{"formula": "Gd4LiH3Br8", "sg": "Pm", "xc": "r2SCAN", "G [GPa]": 18, "elastic modulus [GPa]": 43}
{"formula": "NiLiO2", "sg": "I4_1/amd", "xc": "r²SCAN+U", "decomposition energy ΔEd (compound minus competing phases) [meV per atom]": 8}
{"formula": "BePdF6", "sg": "P21/c", "xc": "HSE06", "computed bandgap energy [eV]": 3.59}
{"formula": "La3Th4Ga3", "sg": "P-1", "xc": "r2SCAN", "cell volume per atom [Å³ per atom]": 29.7}
{"formula": "BeSeO4", "sg": "I-4", "xc": "derived from diffusion Monte Carlo on cohesion (with LDA's fixed nodes) and from the RPA on formation and cohesion (on r²SCAN's orbitals)", "RPA underestimation of the cohesive energy [eV per atom]": 0.24}
{"formula": "Fe3MnBi2BaRbO10", "sg": "Pmm2", "xc": "r2SCAN", "magnetization M [μB per atom]": 0.00}
{"formula": "NbAlAgAcO6", "sg": "R3", "xc": "r2SCAN", "B0 [GPa]": 196}
{"formula": "AlZnGeN3", "sg": "P2_1", "xc": "r2SCAN", "E_form [eV per atom]": -0.77}